Simulation summary

Within HSE06, S on O's site in bixbyite In2O3 (Ia-3) (neutral) is found to have a nearest-neighbor S–In distance of 2.35 Å, a S–In stretching force constant for the nearest In atom of 10.9 eV/Å², a distance between S and its 2nd closest neighboring In atom of 2.41 Å, a radial S–In force constant k_r (2nd closest neighbouring In atom) of 8.2 eV/Å², a S–In distance (3rd nearest In atom) of 2.43 Å and a S–In bond-stretching force constant k (3rd closest In atom) of 7.7 eV/Å².